Ruddlesden-Popper Sr3Ti2O7 with 2 La_Sr + 2 Na_Sr in a supercell of 2 formula units (lowest arrangement found, stress-free, space group Cc) was studied in r2SCAN+rVV10 (remark: not checked against measurements), where its mean bond length of Na equals 2.650 Å, its shortest bond of Na equals 2.469 Å, its effective coordination number of Na equals 8, its largest displacement of Na from its ideal site equals 0.12 Å, its mean bond length of La equals 2.631 Å and its shortest bond of La equals 2.453 Å.